Computed values

r²SCAN+SOC gives Fe2RhGe (F-43m) an orbital magnetic moment of rhodium with spins along the a axis of 0.015 μ_B. r²SCAN gives orthorhombic hafnium zirconium silicide HfZrSi (#46) a resistivity–mean free path product along the worst axis of 29.9 ×10⁻¹⁶ Ω m². r²SCAN+rVV10 predicts that trigonal BaSr$_2$Bi$_2$ intermetallic (#164) has an average QTAIM charge of Ba of 1.31 e, an average QTAIM charge of Sr of 1.35 e and an average QTAIM charge of Bi of -2.01 e. r²SCAN gives tetragonal titanium germanide Ti$_2$Ge (#139) a bulk modulus B$_0$ of 130 GPa. r²SCAN+rVV10 gives TaNiTe2 (Pmna) an average Bader volume of Ni of 12.4 Å³, an average Bader volume of Ta of 14.9 Å³ and an average Bader volume of Te of 31.6 Å³. r²SCAN+U+rVV10 shifted to the HSE06 gap gives trigonal potassium strontium chromium bromide KSrCrBr$_6$ (#163) a refractive index in the long-wavelength limit of 1.82, an electronic part of the relative permittivity (ε$_{el}$) of 3.31, a refractive index at 589 nm of 1.88, a zero-frequency electronic birefringence Δn(0) of 0.015, a birefringence (λ = 589 nm) of 0.015 and an Abbe coefficient of 16. HSE predicts that orthorhombic Ca$_4$NF$_5$ (#71) has a calculated band gap of 3.57 eV. r²SCAN+U predicts that trigonal lead zinc manganese fluoride PbZnMnF$_6$ (#163) has a Curie–Weiss θ of 0.62 K. r²SCAN predicts that rhombohedral strontium lanthanum zirconium oxide SrLa$_2$ZrO$_6$ (#146) has a Pugh's ratio B/G of 2.28, a speed of sound (longitudinal) of 5.52 km s⁻¹, a v$_t$ of 2.90 km s⁻¹, a v$_m$ of 3.25 km s⁻¹, a Debye temperature (Θ$_D$) of 383 K and a glass limit of κ$_{lat}$ of 0.99 W m⁻¹ K⁻¹. r²SCAN gives ordered Hf0.5Ti0.5CoIrGa (P-4m2, tetragonal) a heat of formation of -0.71 eV atom⁻¹. r²SCAN+rVV10 predicts that orthorhombic silver manganese telluride AgMnTe$_2$ (#72) has a Te 5p PDOS per atom integrated over occupied states of 4.6 and an occupied Te 5p band center relative to the Fermi level of -2.56 eV. r²SCAN predicts that Rb2Li2ZrO4 (C2/m) has a CBM effective mass of 1.00 m_0. r²SCAN predicts that monoclinic ZnGa$_8$Al$_2$ intermetallic (#12) has an unscreened plasma frequency of 7.87 eV, an rms band velocity at the Fermi level of 11.0 ×10⁵ m/s, a resistivity–mean free path product (ρλ) of 9.28 ×10⁻¹⁶ Ω m², an ω$_p$,min of 7.12 eV, a largest principal value of ω$_p$ of 8.48 eV and a ρλ product along the best axis of 8.26 ×10⁻¹⁶ Ω m². r²SCAN+rVV10 predicts that C14H15Cl2NS (P-1) has an elastic tensor component C$_{45}$ of 0.5 GPa, an elastic tensor component C$_{46}$ of 0.3 GPa and an elastic tensor component C$_{56}$ of -0.1 GPa. r²SCAN predicts that monoclinic barium praseodymium ruthenium oxide Ba$_2$PrRuO$_6$ (#12) has a Ba 5p PDOS per atom integrated over occupied states of 5.9, an occupied Ba 5p band centre relative to the VBM of -11.52 eV, a Pr 5d PDOS per atom integrated over occupied states of 1.5, an occupied Pr 5d band centre relative to the VBM of -3.04 eV, a Ru 4d PDOS per atom integrated over occupied states of 5.5 and an occupied Ru 4d band centre relative to the VBM of -4.07 eV. r²SCAN predicts that CuFeSe4 (P2/m) has a total magnetic moment per atom of 0.49 μB/atom.